harmonic transition-state theory on RPBE//rev-vdW-DF2 run on decomposition of adsorbed Mo(NH2)Cl5 to adsorbed MoCl5 and NH2 over the Mo/N-terminated (001) surface of β-Mo2N (remark: the path may rise further; only an estimate, as no saddle converged; further bonds break past the saddle) finished: log10 of the forward rate constant in s⁻¹ (200 °C) = 6.1, log10 of the forward rate constant in s⁻¹ (300 °C) = 7.3, log10 of the forward rate constant in s⁻¹ (400 °C) = 8.1, log10 of the backward rate constant in s⁻¹ (300 °C, per site at unit coverages) = -9.1
HSE06 on r2SCAN geometries run on ZnO (P63mc), Al on Zn's site at the threading edge (a-type) dislocation, Burgers vector 1/3⟨11-20⟩, line along [0001], glide plane (1-100), core structure: 8 ring, one defect per 10.4 Å of line (remark: not checked against measurements) finished: most stable charge state (at the core, Fermi level at mid-gap) = 1 e, most stable charge state (in the bulk, Fermi level at mid-gap) = 1 e